Calculated properties

When Al₃Ag₇ (Pmm2, orthorhombic) is calculated with EAM (force field), the Voigt–Reuss–Hill shear modulus is 29.48 GPa, the E_Hill is 80.57 GPa, the Poisson's ratio from the Hill-averaged bulk and shear moduli is 0.366, the polycrystalline longitudinal sound velocity is 4.121 km s⁻¹, the transverse acoustic velocity v_T in polycrystalline form is 1.893 km s⁻¹ and the Debye temperature from elastic constants is 247.6 K.

We ran DFT (r2SCAN) on O substituting for S in Cu2CdGeS2Te2 (Fmm2) (1 in 8) (remark: doubtful: the result may have an error that comes from the set-up or the analysis) and found that its mean dopant-site bond length (CN = 4) is 2.369 Å.

We ran r2SCAN+D3(BJ) on a V_Cu× center in Cu₂RbBr₃ (Cmcm, orthorhombic) (24-atom simulation cell) and found that its computed largest energy gap near the Fermi level is 2.438 eV and its computed HOMO-LUMO gap is 0.000 eV.

We ran r2SCAN+rVV10 on a neutral Rb vacancy (16-fold site) in Rb2NiAs2 (Cmcm) (30-atom cell, from the pure elements) (remark: doubtful: it includes the strain energy of another functional's geometry) and found that its formation enthalpy is 1.29 eV.